DFT results

Within DFT (r2SCAN), orthorhombic Rb2LuYO4 [Pmma] is found to have a net magnetic moment of 0.00 μB per atom.
hexagonal RaPt [P6_3/mmc] was studied in DFT (r2SCAN), where its net magnetic moment equals 0.00 μB per atom.